Computed values

Within DFT-PBEsol, diffusion of O along the Σ11 (113)[1-10] symmetric tilt GB in fcc Al (remark: the same calculation in r2SCAN missed its lab check) is found to have an energy of substitutional O above the most favourable O configuration there of 0.68 eV and an interstitial oxygen energy relative to the most stable oxygen state there of 0.00 eV. Within RPBE, O diffusion along the Cu(111)/Al-terminated α-Al2O3(0001) coincidence interface (13:4 lattice match, 13.9° rotation, strains of -4.2% and -4.2% in Al2O3) (remark: the same calculation in r2SCAN missed its lab check; an idealized interface; the cell's two interfaces act on each other across the thin layer) is found to have an energy of substitutional O above the most favourable O configuration there of 0.61 eV and an interstitial oxygen energy relative to the most stable oxygen state there of 0.00 eV.